Calculated properties

According to r²SCAN+rVV10, C10H12N2O5 (P21) has an electron density of states mass of 12 m_e, an effective density of conduction states at 300 K of 1.1e+21 per cm³, a distance to the next conduction band of 0.00 eV, a hole mass of 14 m_e, a hole density of states mass of 11 m_e and an effective density of valence states at 300 K of 9.5e+20 per cm³.

According to r²SCAN+rVV10, C12H12F4O8Zn (P-1) has an elastic constant (C45) of -8.2 GPa, an elastic constant (C46) of -3.1 GPa and an elastic constant (C56) of 5.8 GPa.

According to DFT-r2SCAN, Mn6AlP4 (P-6m2) has a mean Bader charge (Mn) of 0.59 e, a mean Bader charge (Al) of 1.72 e and a mean Bader charge (P) of -1.32 e.

At the DFT-r2SCAN level, Cs3RbZn2F9 (P-3m1) shows a magnetic moment of 0.07 μB per atom.